## BaIrIn4 (Pmma), holes
r²SCAN + spin-orbit coupling results
remark: The undoped crystal's own electrons and holes change the coefficient by 10 μV/K or more up to 10²⁰ per cm³ at 300 K, up to 10²¹ at 600 K and up to 10²¹ at 900 K, and the second set's often at heavier doping and lower temperature too. Those values hang on the overlap, and on giving electrons and holes the same relaxation time. HSE06 gives these bands no gap
Seebeck coefficient at 300 K and a carrier concentration of 1e+18 cm⁻³: 7 uV/K
Seebeck coefficient at 300 K and a carrier concentration of 1e+19 cm⁻³: 7 uV/K
Seebeck coefficient at 300 K and a carrier concentration of 1e+20 cm⁻³: 7 uV/K
Seebeck coefficient at 300 K and a carrier concentration of 1e+21 cm⁻³: 6 uV/K

## Li₃AuS₂ (Ibam, No. 72), mobile holes (h⁺)
r²SCAN + spin-orbit coupling results
Seebeck coefficient at 300 K and a carrier concentration of 1e+18 cm⁻³: 459 uV/K
Seebeck coefficient at 300 K and a carrier concentration of 1e+19 cm⁻³: 269 uV/K
Seebeck coefficient at 300 K and a carrier concentration of 1e+20 cm⁻³: 129 uV/K
Seebeck coefficient at 300 K and a carrier concentration of 1e+21 cm⁻³: 46 uV/K

## Be2Ge2AsP3 (C2), holes
HSE06 + spin-orbit coupling results
Seebeck coefficient at 300 K and a carrier concentration of 1e+18 cm⁻³: 428 uV/K
Seebeck coefficient at 300 K and a carrier concentration of 1e+19 cm⁻³: 248 uV/K
Seebeck coefficient at 300 K and a carrier concentration of 1e+20 cm⁻³: 115 uV/K
Seebeck coefficient at 300 K and a carrier concentration of 1e+21 cm⁻³: 38 uV/K

## PtBe₅ (F4̄3m, No. 216), free carriers (electrons)
HSE06 + spin-orbit coupling results
Seebeck coefficient at 300 K and a carrier concentration of 1e+18 cm⁻³: -560 uV/K
Seebeck coefficient at 300 K and a carrier concentration of 1e+19 cm⁻³: -384 uV/K
Seebeck coefficient at 300 K and a carrier concentration of 1e+20 cm⁻³: -207 uV/K
Seebeck coefficient at 300 K and a carrier concentration of 1e+21 cm⁻³: -74 uV/K

## CsHSi₂O₅ (Pnma, No. 62), free carriers (electrons)
HSE06 + spin-orbit coupling results
Seebeck coefficient at 300 K and a carrier concentration of 1e+18 cm⁻³: -402 uV/K
Seebeck coefficient at 300 K and a carrier concentration of 1e+19 cm⁻³: -211 uV/K
Seebeck coefficient at 300 K and a carrier concentration of 1e+20 cm⁻³: -69 uV/K

## Sr3CaO4 (Pm-3m), holes
r²SCAN + spin-orbit coupling results
Seebeck coefficient at 300 K and a carrier concentration of 1e+18 cm⁻³: 693 uV/K
Seebeck coefficient at 300 K and a carrier concentration of 1e+19 cm⁻³: 496 uV/K
Seebeck coefficient at 300 K and a carrier concentration of 1e+20 cm⁻³: 307 uV/K
Seebeck coefficient at 300 K and a carrier concentration of 1e+21 cm⁻³: 156 uV/K

## YCd₄O(BO₃)₃ (Cm, No. 8), mobile holes (h⁺)
HSE06 + spin-orbit coupling results
Seebeck coefficient at 300 K and a carrier concentration of 1e+18 cm⁻³: 656 uV/K
Seebeck coefficient at 300 K and a carrier concentration of 1e+19 cm⁻³: 458 uV/K
Seebeck coefficient at 300 K and a carrier concentration of 1e+20 cm⁻³: 264 uV/K
Seebeck coefficient at 300 K and a carrier concentration of 1e+21 cm⁻³: 96 uV/K

## Al₂GeS (I4̄2d, No. 122), free carriers (electrons)
HSE06 + spin-orbit coupling results
Seebeck coefficient at 300 K and a carrier concentration of 1e+18 cm⁻³: -417 uV/K
Seebeck coefficient at 300 K and a carrier concentration of 1e+19 cm⁻³: -228 uV/K
Seebeck coefficient at 300 K and a carrier concentration of 1e+20 cm⁻³: -86 uV/K
Seebeck coefficient at 300 K and a carrier concentration of 1e+21 cm⁻³: -26 uV/K